Simulation summary

## otherwise H-covered Si(110), reaction GeH3SiH3(g) → GeH2SiH3* + H* (dissociative adsorption) at two bonded surface atoms (bare Si and bare Si), 1.25 nm² cell
r2SCAN+rVV10 results
remark: not checked against measurements
adsorption energy before reaction (negative if bound): -0.56 eV
reaction energy (from the separated reactants to the product): -2.61 eV

## α-cristobalite SiO2(101) with a surface fluorine density of 4.9 nm⁻², etch step (*O)2SiF2 + FNO(g) → (*O)SiF3 + *ONO (FNO breaking the Si-O back bond; once the site has reacted with 1 HF), periodic slab with a lateral area of 1.63 nm²
HSE06-D3(BJ)//r2SCAN+rVV10 with a CCSD(T) cluster correction results
remark: not checked against measurements
adsorption energy before reaction (negative if bound): -0.15 eV
reaction energy (from the separated reactants to the product): -0.15 eV